Calculated properties

formula  case  functional  remark  result
reaction Ni(dmap)* → Ni(CH3N(CH3)CH2C(CH3)O)* + H* on Al-terminated Ni2Al3(10-11)  dmap: 1-dimethylamino-2-propoxide  harmonic transition-state theory on RPBE//rev-vdW-DF2  -  log10 of the forward rate coefficient in s⁻¹ at 200 °C -1.5; log10 of the forward rate coefficient in s⁻¹ at 300 °C 1.1; log10 of the forward rate coefficient in s⁻¹ at 400 °C 3.0; log10 of the reverse rate coefficient in s⁻¹ per surface site at 300 °C, for unit coverages of the reacting species 4.5
reaction Rh(CH2CHCHCH2)(Cp)* → Rh(CH2CHCHCH2)* + (Cp)* on Rh(211) precovered with 7.9 NH per nm²  supercell area of 1.78 nm²  harmonic transition-state theory on RPBE//rev-vdW-DF2  may be too fast, as any rise to the separated fragments isn't counted; the reactant is unbound in this method, so this means little  log10 of the forward rate coefficient in s⁻¹ at 200 °C -9.0; log10 of the forward rate coefficient in s⁻¹ at 300 °C -5.4; log10 of the forward rate coefficient in s⁻¹ at 400 °C -2.8
surface reaction TiBr4* + SiCl3* → TiBr3* + SiBrCl3* on the Si-terminated TiSi(210) surface (axes b < c < a)  -  harmonic transition-state theory on optB88-vdW//rev-vdW-DF2  the same calculation in rev-vdW-DF2 missed its lab check on barriers; only an estimate, as no saddle converged  log10 of the forward rate constant in s⁻¹ at 200 °C, per site at unit coverages -2.2; log10 of the forward rate constant in s⁻¹ at 300 °C, per site at unit coverages 0.6; log10 of the forward rate constant in s⁻¹ at 400 °C, per site at unit coverages 2.5; log10 of the reverse rate coefficient in s⁻¹ per surface site at 300 °C, for unit coverages of the reacting species 13.1
the reaction Mo(CH2CHCH2)Cp(CO)2* → Mo(cyclo[CCHCHCHCH])(CH2CHCH2)(CO)2* + H* on Mo(321) precovered with 6.6 CO per nm²  1.67 nm² cell  harmonic transition-state theory on rev-vdW-DF2  this method missed its lab check on clean surfaces' barriers; an adsorbate's ring lies on the surface, and has nearly left its metal; the barrier may be far too high, as the path may not begin at the reactant's lowest pose; the barrier may be too low, as DFT didn't follow the whole path; may be too fast, as any rise to the separated fragments isn't counted  log10 of the forward rate coefficient in s⁻¹ at 200 °C -2.7; log10 of the forward rate coefficient in s⁻¹ at 300 °C 0.2; log10 of the forward rate coefficient in s⁻¹ at 400 °C 2.3
AlCl3* → AlCl2* + Cl* on a NiAl(110) slab (Al/Ni-terminated) with a preadsorbed EtCp coverage of 3.0 nm⁻²  supercell area of 1.64 nm²  harmonic transition-state theory on RPBE//rev-vdW-DF2  may be too fast, as any rise to the separated fragments isn't counted  log10 of the forward rate coefficient in s⁻¹ at 200 °C 8.6; log10 of the forward rate coefficient in s⁻¹ at 300 °C 9.3; log10 of the forward rate coefficient in s⁻¹ at 400 °C 9.8
formation of Al(N(CH3)2)3Cl* and Ti(CH3)Cl2* from Al(N(CH3)2)3* and Ti(CH3)Cl3* on the Al termination of Al3Ti(110)  -  harmonic transition-state theory on rev-vdW-DF2  this method missed its lab check on barriers  log10 of the forward rate constant in s⁻¹ at 200 °C, per site at unit coverages -0.8; log10 of the forward rate constant in s⁻¹ at 300 °C, per site at unit coverages 1.8; log10 of the forward rate constant in s⁻¹ at 400 °C, per site at unit coverages 3.5; log10 of the reverse rate coefficient in s⁻¹ per surface site at 300 °C, for unit coverages of the reacting species 7.2
the reaction CH3CH(C)NCHCNC(CH)CH2* → CH3CH(C)NCHCNCCH2* + CH* on Ni(111)  -  harmonic transition-state theory on RPBE//rev-vdW-DF2  -  log10 of the forward rate coefficient in s⁻¹ at 200 °C 8.5; log10 of the forward rate coefficient in s⁻¹ at 300 °C 9.3; log10 of the forward rate coefficient in s⁻¹ at 400 °C 9.8; log10 of the reverse rate coefficient in s⁻¹ per surface site at 300 °C, for unit coverages of the reacting species 9.7
surface reaction CH2N_ads → CH2_ads + N_ads on single-crystal Pt(111)  -  harmonic transition-state theory on r2SCAN+rVV10//rev-vdW-DF2  the same calculation in rev-vdW-DF2 missed its lab check on barriers  log10 of the forward rate coefficient in s⁻¹ at 200 °C -6.6; log10 of the forward rate coefficient in s⁻¹ at 300 °C -3.1; log10 of the forward rate coefficient in s⁻¹ at 400 °C -0.6; log10 of the reverse rate coefficient in s⁻¹ per surface site at 300 °C, for unit coverages of the reacting species -1.5
SiH4(ads) → SiH3(ads) + H(ads) on Si-terminated PtSi(011), axes b < a < c, at an Si precoverage of 15.8 nm⁻²  supercell area of 1.58 nm²  harmonic transition-state theory on rev-vdW-DF2  this method missed its lab check on clean surfaces' barriers; the search may have missed a lower arrangement of the layer  log10 of the forward rate coefficient in s⁻¹ at 200 °C 5.9; log10 of the forward rate coefficient in s⁻¹ at 300 °C 6.8; log10 of the forward rate coefficient in s⁻¹ at 400 °C 7.5; log10 of the reaction probability per incident gas molecule at 300 °C -4.9
the reaction Co(CH3CH(CH3)NCHCNCH(CH3)CH3)* → Co* + CH3CH(CH3)NCHCNCH(CH3)CH3* on Co/Si-terminated CoSi2(110)  -  harmonic transition-state theory on rev-vdW-DF2  this method missed its lab check on barriers; an earlier saddle may be higher  log10 of the forward rate coefficient in s⁻¹ at 200 °C 10.0; log10 of the forward rate coefficient in s⁻¹ at 300 °C 10.5; log10 of the forward rate coefficient in s⁻¹ at 400 °C 10.8; log10 of the reverse rate coefficient in s⁻¹ per surface site at 300 °C, for unit coverages of the reacting species 5.1
reaction Ti(HN(CH3)2)CpN* → TiCpN* + HN(CH3)2* on N/Ti-terminated TiN(100)  -  harmonic transition-state theory on RPBE//rev-vdW-DF2  -  log10 of the forward rate coefficient in s⁻¹ at 200 °C 2.2; log10 of the forward rate coefficient in s⁻¹ at 300 °C 4.0; log10 of the forward rate coefficient in s⁻¹ at 400 °C 5.3
the reaction Al(N(CH3)2)Cl2* → Al(N(CH3)2)Cl* + Cl* on Al/Ru-terminated RuAl(110)  -  harmonic transition-state theory on rev-vdW-DF2  this method missed its lab check on barriers  log10 of the forward rate coefficient in s⁻¹ at 200 °C 10.0; log10 of the forward rate coefficient in s⁻¹ at 300 °C 10.5; log10 of the forward rate coefficient in s⁻¹ at 400 °C 10.9; log10 of the reverse rate coefficient in s⁻¹ per surface site at 300 °C, for unit coverages of the reacting species 11.7; log10 of the reaction probability per incident gas molecule at 300 °C 0.0
the reaction Ru(C2H5)Cp(CO)2* → Ru(CH3CH)Cp(CO)2* + H* on Ru(10-15) precovered with 8.9 O per nm²  1.69 nm² cell  harmonic transition-state theory on RPBE//rev-vdW-DF2  the layer rearranges into a higher form than its reference, and a lower one may exist; the layer has a lower arrangement that the search missed; the search may have missed a lower arrangement of the layer; may be too fast, as any rise to the separated fragments isn't counted  log10 of the forward rate coefficient in s⁻¹ at 200 °C 2.6; log10 of the forward rate coefficient in s⁻¹ at 300 °C 4.4; log10 of the forward rate coefficient in s⁻¹ at 400 °C 5.6
Al(C2H5)Cl2* → Al(C2H5)Cl* + Cl* on η2-CuAl(001) (Al/Cu-terminated, axis convention b < c < a)  -  harmonic transition-state theory on optB88-vdW//rev-vdW-DF2  the same calculation in rev-vdW-DF2 missed its lab check on barriers  log10 of the forward rate coefficient in s⁻¹ at 200 °C 8.5; log10 of the forward rate coefficient in s⁻¹ at 300 °C 9.3; log10 of the forward rate coefficient in s⁻¹ at 400 °C 9.9; log10 of the reverse rate coefficient in s⁻¹ per surface site at 300 °C, for unit coverages of the reacting species 10.1; log10 of the reaction probability per incident gas molecule at 300 °C 0.0
the reaction CHCHC* → CHC* + CH* on Al-terminated D023-ZrAl3(110)  -  harmonic transition-state theory on rev-vdW-DF2  this method missed its lab check on barriers  log10 of the forward rate coefficient in s⁻¹ at 200 °C -0.5; log10 of the forward rate coefficient in s⁻¹ at 300 °C 1.9; log10 of the forward rate coefficient in s⁻¹ at 400 °C 3.6; log10 of the reverse rate coefficient in s⁻¹ per surface site at 300 °C, for unit coverages of the reacting species 5.4
reaction Al(N(CH3)2)3* → Al(N(CH3)2)2* + N(CH3)2* on Al/Sc-terminated Al3Sc(111) precovered with 15.3 Al per nm²  supercell area of 2.03 nm²  harmonic transition-state theory on r2SCAN+rVV10//rev-vdW-DF2  the same calculation in rev-vdW-DF2 missed its lab check on clean surfaces' barriers; the surface itself rearranges; the layer rearranges into a higher form than its reference, and a lower one may exist; may be too fast, as any rise to the separated fragments isn't counted  log10 of the forward rate coefficient in s⁻¹ at 200 °C 5.1; log10 of the forward rate coefficient in s⁻¹ at 300 °C 6.5; log10 of the forward rate coefficient in s⁻¹ at 400 °C 7.6; log10 of the reaction probability per incident gas molecule at 300 °C 0.0
surface reaction SiH2I2(ads) → SiH2I(ads) + I(ads) on Ni/Si-terminated NiSi(111) initially covered with 6.9 Cl adatoms per nm²  supercell area of 1.16 nm²  harmonic transition-state theory on r2SCAN+rVV10//rev-vdW-DF2  the same calculation in rev-vdW-DF2 missed its lab check on clean surfaces' barriers; it may split as it lands; the barrier may be too low, as DFT didn't follow the whole path  log10 of the forward rate coefficient in s⁻¹ at 200 °C -1.1; log10 of the forward rate coefficient in s⁻¹ at 300 °C 1.3; log10 of the forward rate coefficient in s⁻¹ at 400 °C 2.9
the reaction Zn(hfac)* → Zn* + hfac* on Cu(111)  hfac: hexafluoroacetylacetonate  harmonic transition-state theory on rev-vdW-DF2  this method missed its lab check on barriers; only an estimate, as no saddle converged  log10 of the forward rate coefficient in s⁻¹ at 200 °C 1.6; log10 of the forward rate coefficient in s⁻¹ at 300 °C 3.5; log10 of the forward rate coefficient in s⁻¹ at 400 °C 4.9; log10 of the reverse rate coefficient in s⁻¹ per surface site at 300 °C, for unit coverages of the reacting species 9.8
splitting of surface-bound HCOOH into surface-bound HCOO and H on the iridium (211) surface already carrying 1.6 ethylcyclopentadienyl ligands per square nanometer  supercell area of 1.82 nm²  harmonic transition-state theory on RPBE//rev-vdW-DF2  -  log10 of the forward rate coefficient in s⁻¹ at 200 °C 13.0; log10 of the forward rate coefficient in s⁻¹ at 300 °C 13.1; log10 of the forward rate coefficient in s⁻¹ at 400 °C 13.1; log10 of the reverse rate coefficient in s⁻¹ per surface site at 300 °C, for unit coverages of the reacting species 2.5
reaction Al(N(CH3)2)2* → Al(N(CH3)2)* + N(CH3)2* on Al/Cu-terminated θ-CuAl2(101)  -  harmonic transition-state theory on r2SCAN+rVV10//rev-vdW-DF2  the same calculation in rev-vdW-DF2 missed its lab check on barriers; the surface itself rearranges  log10 of the forward rate coefficient in s⁻¹ at 200 °C 8.2; log10 of the forward rate coefficient in s⁻¹ at 300 °C 9.1; log10 of the forward rate coefficient in s⁻¹ at 400 °C 9.7; log10 of the reverse rate coefficient in s⁻¹ per surface site at 300 °C, for unit coverages of the reacting species 6.4
SiH2N(CH3)2–H bond-breaking step SiH3N(CH3)2* → SiH2N(CH3)2* + H* on Si-terminated Mo3Si(110) with 3.7 PF3 nm⁻² preadsorbed  supercell area of 1.35 nm²  harmonic transition-state theory on r2SCAN+rVV10//rev-vdW-DF2  the same calculation in rev-vdW-DF2 missed its lab check on clean surfaces' barriers; the layer rearranges into a higher form than its reference, and a lower one may exist; may be too fast, as any rise to the separated fragments isn't counted  log10 of the forward rate coefficient in s⁻¹ at 200 °C 12.0; log10 of the forward rate coefficient in s⁻¹ at 300 °C 12.3; log10 of the forward rate coefficient in s⁻¹ at 400 °C 12.4; base-10 logarithm of the reaction probability per incident gas molecule at 300 °C, if not blocked by the layer 0.0
reaction Mo(C6H6)* → Mo* + C6H6* on Mo/Si-terminated tetragonal MoSi2(110)  -  harmonic transition-state theory on optB88-vdW//rev-vdW-DF2  the same calculation in rev-vdW-DF2 missed its lab check on barriers  log10 of the forward rate coefficient in s⁻¹ at 200 °C -5.9; log10 of the forward rate coefficient in s⁻¹ at 300 °C -2.5; log10 of the forward rate coefficient in s⁻¹ at 400 °C -0.1; log10 of the reverse rate coefficient in s⁻¹ per surface site at 300 °C, for unit coverages of the reacting species 10.4
elementary step Si2H6* → SiH3SiH2* + H* on the Si termination of NbSi2(10-12) at 5.2 nm⁻² I precoverage  supercell area of 1.53 nm²  harmonic transition-state theory on rev-vdW-DF2  this method missed its lab check on clean surfaces' barriers; the surface itself rearranges; an adsorbed state may be short-lived; the layer rearranges into a higher form than its reference, and a lower one may exist; no saddle, as the path falls straight to the products  log10 of the forward rate coefficient in s⁻¹ at 200 °C 11.6; log10 of the forward rate coefficient in s⁻¹ at 300 °C 11.4; log10 of the forward rate coefficient in s⁻¹ at 400 °C 11.2
surface reaction SiH3CH3* → SiH2CH3* + H* over MnP-structured RhSi(011), Si-terminated, axes b < a < c, with a preadsorbed Rh density of 20.2 per nm²  supercell area of 1.58 nm²  harmonic transition-state theory on optB88-vdW//rev-vdW-DF2  the same calculation in rev-vdW-DF2 missed its lab check on clean surfaces' barriers; it may split as it lands; the saddle has no imaginary mode on a rigid slab; the saddle is mainly another motion than the bond's breaking; further bonds break past the saddle  log10 of the forward rate coefficient in s⁻¹ at 200 °C 12.4; log10 of the forward rate coefficient in s⁻¹ at 300 °C 12.4; log10 of the forward rate coefficient in s⁻¹ at 400 °C 12.4